formula; space group; method; CBM effective mass [m_0]
rhombohedral Ba2TlSbO6; R-3; LDA; 0.52